Calculated properties

Y4Ge3 (space group I-43d) by r²SCAN -> surface energy for the energetically favored orientation and termination 1.19 J/m2, WF of the most easily formed facet in its most stable termination 3.74 eV